Within DFT-r2SCAN, HfAuZn (No. 189) is found to have a Hf 5d partial density of states at the Fermi level per eV per Hf atom of 0.48, an Au 5d partial density of states at the Fermi level per eV per Au atom of 0.054 and a Zn 3d partial density of states at the Fermi level per eV per Zn atom of 0.005. Within DFT-r2SCAN, BaPd4Ag2 (No. 139) is found to have a Ba 5d partial density of states at the Fermi level per eV per Ba atom of 0.34, a Pd 4d partial density of states at the Fermi level per eV per Pd atom of 0.27 and an Ag 4d partial density of states at the Fermi level per eV per Ag atom of 0.046. Hf2CoAs (No. 11) was studied in DFT-r2SCAN, where its Hf 5d partial density of states at the Fermi level per eV per Hf atom equals 0.57, its Co 3d partial density of states at the Fermi level per eV per Co atom equals 0.58, its As 4s partial density of states at the Fermi level per eV per As atom equals 0.009 and its As 4p partial density of states at the Fermi level per eV per As atom equals 0.12. SrLa3Pd8 (No. 160) was studied in DFT-r2SCAN, where its Sr 4d partial density of states at the Fermi level per eV per Sr atom equals 0.24, its La 5d partial density of states at the Fermi level per eV per La atom equals 0.52, its La 4f partial density of states at the Fermi level per eV per La atom equals 0.055 and its Pd 4d partial density of states at the Fermi level per eV per Pd atom equals 0.19. BiScRuO6 (No. 163) was studied in DFT-r2SCAN, where its Bi 6s partial density of states at the Fermi level per eV per Bi atom equals 0.096, its Bi 6p partial density of states at the Fermi level per eV per Bi atom equals 0.007, its Sc 3d partial density of states at the Fermi level per eV per Sc atom equals 0.017, its Ru 4d partial density of states at the Fermi level per eV per Ru atom equals 0.27 and its O 2p partial density of states at the Fermi level per eV per O atom equals 0.11. LaIr2B2C (No. 139) was studied in DFT-r2SCAN, where its La 5d partial density of states at the Fermi level per eV per La atom equals 0.25, its La 4f partial density of states at the Fermi level per eV per La atom equals 0.066, its Ir 5d partial density of states at the Fermi level per eV per Ir atom equals 0.55, its B 2p partial density of states at the Fermi level per eV per B atom equals 0.14 and its C 2p partial density of states at the Fermi level per eV per C atom equals 0.40. YbNi4Ga (No. 65) was studied in DFT-r2SCAN, where its Yb 5d partial density of states at the Fermi level per eV per Yb atom equals 0.25, its Yb 4f partial density of states at the Fermi level per eV per Yb atom equals 3.73, its Ni 3d partial density of states at the Fermi level per eV per Ni atom equals 0.64, its Ga 4s partial density of states at the Fermi level per eV per Ga atom equals 0.047 and its Ga 4p partial density of states at the Fermi level per eV per Ga atom equals 0.18. Within DFT-r2SCAN, V2Co9Ga (No. 123) is found to have a V 3d partial density of states at the Fermi level per eV per V atom of 0.30, a Co 3d partial density of states at the Fermi level per eV per Co atom of 0.82, a Ga 4s partial density of states at the Fermi level per eV per Ga atom of 0.021 and a Ga 4p partial density of states at the Fermi level per eV per Ga atom of 0.21.